First-principles data

Ca3SnH2 in Cmcm, (131) surface | r²SCAN | surface energy 0.74 J/m2